## Ir8Te5S7 in P1, No. 1, -1.2% equibiaxial strain in (001)
r²SCAN results
volume: 18.5 Å³ per atom